Calculated properties

We ran GGA-PBEsol on SnGe(110) (F4̄3m, #216) (6.6 Å film, hydrogen-capped) and found that its valence band maximum below the vacuum level is 4.61 eV.